DFT results

At the HSE06@PBE level, MoSSe (space group Cm, No. 8) shows a theoretical direct gap E$_{g}$,dir of 1.838 eV.

At the HSE06@PBE level, CsCNS (space group Pnma, No. 62) shows a theoretical direct gap E$_{g}$,dir of 5.516 eV.

At the HSE06 level, Pb$_{3}$Se$_{2}$Te (space group P2$_{1}$/m, No. 11) shows a theoretical direct gap E$_{g}$,dir of 0.863 eV.

According to r2SCAN, wurtzite MgTe (11-20) (space group P6$_{3}$mc, No. 186) (6.9 Å slab) has a theoretical direct gap E$_{g}$,dir of 3.326 eV. Experiment gives bulk MgTe (β, wurtzite, P63mc) a band gap of 3.49 eV (direct).